Simulation summary

Task: estimate the r²SCAN result for a (100) surface slab of GaPt2Sc2 (~8 Å thick, indexed on the ordered crystal's axes).
Answer: DOS near EF (about ±0.2 eV) 0.666 states/eV per atom